Computed values

1. trigonal AgI6Li5 [No. 157]: GGA-PBEsol polycrystalline longitudinal elastic wave velocity vl 2.481 km s⁻¹, transverse acoustic velocity vT in polycrystalline form 1.109 km s⁻¹, Debye temperature (elastic) 117.3 K
2. cubic B3N6NaSr4 [No. 229]: HSE polycrystalline longitudinal elastic wave velocity vl 5.965 km s⁻¹, transverse acoustic velocity vT in polycrystalline form 3.383 km s⁻¹, Debye temperature (elastic) 451.2 K
3. orthorhombic Au2Cu4MgZn [No. 21]: GGA-PBEsol polycrystalline longitudinal elastic wave velocity vl 4.126 km s⁻¹, transverse acoustic velocity vT in polycrystalline form 1.859 km s⁻¹, Debye temperature (elastic) 260.7 K
4. MgZrIrAl [F-43m]: PET-MAD-S 1.6 (machine-learned potential) polycrystalline longitudinal elastic wave velocity vl 5.056 km s⁻¹, transverse acoustic velocity vT in polycrystalline form 2.677 km s⁻¹, Debye temperature (elastic) 348.0 K
5. trigonal Pd12TiZr3 [No. 164]: GGA-PBEsol polycrystalline longitudinal elastic wave velocity vl 5.463 km s⁻¹, transverse acoustic velocity vT in polycrystalline form 2.929 km s⁻¹, Debye temperature (elastic) 391.8 K
6. monoclinic Al3As2BP2 [No. 8]: GGA-PBEsol polycrystalline longitudinal elastic wave velocity vl 6.959 km s⁻¹, transverse acoustic velocity vT in polycrystalline form 3.981 km s⁻¹, Debye temperature (elastic) 491.2 K
7. Fe2PtNi [R-3m]: GGA-PBEsol polycrystalline longitudinal elastic wave velocity vl 5.320 km s⁻¹, transverse acoustic velocity vT in polycrystalline form 2.796 km s⁻¹, Debye temperature (elastic) 402.9 K
8. monoclinic BrCl3CsH2Rb [No. 5]: GGA-PBEsol polycrystalline longitudinal elastic wave velocity vl 2.604 km s⁻¹, transverse acoustic velocity vT in polycrystalline form 1.368 km s⁻¹, Debye temperature (elastic) 148.7 K
9. monoclinic Al5As2Sb3 [No. 8]: GGA-PBEsol polycrystalline longitudinal elastic wave velocity vl 5.027 km s⁻¹, transverse acoustic velocity vT in polycrystalline form 2.817 km s⁻¹, Debye temperature (elastic) 313.2 K
10. orthorhombic Mg5MnPt6 [No. 71]: GGA-PBEsol polycrystalline longitudinal elastic wave velocity vl 4.369 km s⁻¹, transverse acoustic velocity vT in polycrystalline form 2.340 km s⁻¹, Debye temperature (elastic) 314.4 K
11. cubic CuF6KNaRb [No. 216]: GGA-PBEsol polycrystalline longitudinal elastic wave velocity vl 4.687 km s⁻¹, transverse acoustic velocity vT in polycrystalline form 2.669 km s⁻¹, Debye temperature (elastic) 363.2 K
12. Ca2CuNiSi4 [Imm2]: GGA-PBEsol polycrystalline longitudinal elastic wave velocity vl 6.176 km s⁻¹, transverse acoustic velocity vT in polycrystalline form 3.482 km s⁻¹, Debye temperature (elastic) 445.6 K
13. trigonal As5In6P [No. 157]: GFN1-xTB (tight binding) polycrystalline longitudinal elastic wave velocity vl 3.733 km s⁻¹, transverse acoustic velocity vT in polycrystalline form 1.676 km s⁻¹, Debye temperature (elastic) 185.8 K
14. Sc6As2PSb3 [C2/m]: GGA-PBEsol polycrystalline longitudinal elastic wave velocity vl 5.268 km s⁻¹, transverse acoustic velocity vT in polycrystalline form 2.963 km s⁻¹, Debye temperature (elastic) 352.0 K
15. orthorhombic Au2NiPd3Zn2 [No. 69]: r²SCAN polycrystalline longitudinal elastic wave velocity vl 4.215 km s⁻¹, transverse acoustic velocity vT in polycrystalline form 1.921 km s⁻¹, Debye temperature (elastic) 263.3 K
16. NbV2Cr21 [C2/m]: GGA-PBEsol polycrystalline longitudinal elastic wave velocity vl 7.428 km s⁻¹, transverse acoustic velocity vT in polycrystalline form 3.926 km s⁻¹, Debye temperature (elastic) 578.3 K